First-principles data

crystal  symmetry  case  method  average nearest-neighbor outward relaxation at the defect site [Å]  largest host-atom relaxation distance [Å]
ordered Ge$_{0.9}$Si$_{0.1}$  Cm  neutral Ge vacancy defect ($\mathrm{v_{Ge}}$) (site 6 of 9), 30-atom supercell  PBE  -0.295  0.323
Ti2WMoAl12  I4/mmm  neutral Al-on-Ti antisite, 32-atom cell  PBEsol  0.028  0.036
zinc-blende silicon carbide  -  neutral Si vacancy defect ($\mathrm{v_{Si}}$), 54-atom supercell  LDA  0.174  0.174
Na$_{2}$Ti$_{2}$Sb$_{2}$O  I4/mmm  neutral Na vacancy defect ($\mathrm{v_{Na}}$), 35-atom supercell  PBEsol  -0.032  0.114